Calculated properties

* monoclinic Gd₅O₄(TeO₃)₂Br₃ (space group C2/m, monoclinic): r2SCAN mean Bader basin volume (Gd) 15.0 Å³, mean Bader basin volume (Te) 18.7 Å³, mean Bader basin volume (Br) 35.5 Å³, mean Bader basin volume (O) 14.1 Å³
* Tl2TbHoS4 (space group P2/m): r2SCAN+rVV10 electron effective mass 0.99 electron masses